DFT results

Crystal & Symmetry & Functional & Result \\
\hline
monoclinic LaLuB$_{2}$O$_{6}$ & P2$_{1}$/c & DFT (r2SCAN) & density 6.23 g/cm³; energy above competing phases 43 meV/atom; cohesive energy 7.06 eV/atom \\
rhombohedral Ca$_{3}$Pb$_{3}$Bi$_{6}$Te$_{16}$ & R-3m & r2SCAN+rVV10 & density 7.01 g/cm³; energy above competing phases 59 meV/atom; cohesive energy 3.15 eV/atom; states at Fermi level 0.50 per eV per atom \\
monoclinic Ti$_{3}$Al$_{7}$ & C2/m & DFT (r2SCAN) & density 3.53 g/cm³; energy above competing phases 27 meV/atom; cohesive energy 4.35 eV/atom; states at Fermi level 0.45 per eV per atom \\
orthorhombic Ni$_{2}$ZnGe$_{3}$ & C222$_{1}$ & DFT (r2SCAN) & density 7.75 g/cm³; energy above competing phases 44 meV/atom; cohesive energy 3.88 eV/atom; states at Fermi level 0.29 per eV per atom \\